| formula | symmetry | case | measured | theory | result |
|---|---|---|---|---|---|
| Si₅C | I4̄m2, tetragonal | Co incorporated on the Si sublattice (site 2 of 3), 1 in 45 | - | SevenNet-l3i5 (machine-learned potential) | substitution energy E_sub -0.80 eV |
| In₂Li₂RbCs₃Cl₁₂ | R3m, rhombohedral | - | - | SevenNet-0 (machine-learned potential) | bulk modulus K 15 GPa |
| tantalum(V) oxide | Cmmm, orthorhombic | (010)-oriented surface, 6.6 Å film | Ta2O5 (phase not stated): electron affinity 3.3 eV | optB88-vdW | EA 3.89 eV |
| orthorhombic TiNiSi | Pnma | (001) surface, 7.0 Å film | - | DFT-LDA | work function φ 3.85 eV |